First-principles data

1. aluminum nitride, scandium atom occupying an aluminum lattice site paired with a hafnium atom occupying an aluminum lattice site, charge -1, spin 1, about Cs symmetry, nucleus: Al with 4 N at 1.84 to 1.89 Å, 3.24 Å from the atom with the most spin, mean of 2 alike: r2SCAN on HSE06 geometries ²⁷Al quadrupolar coupling constant 2.66 MHz, N↑ − N↓ in the atom's Voronoi cell 0.011 electrons
2. alpha-alumina, calcium atom occupying an aluminum lattice site, charge 0, spin 1/2, about C1 symmetry, nucleus: Al with 6 O at 1.85 to 1.97 Å, 2.85 Å from the atom with the most spin: PBEsol on HSE06 geometries ²⁷Al quadrupolar coupling constant 1.21 MHz, N↑ − N↓ in the atom's Voronoi cell -0.003 electrons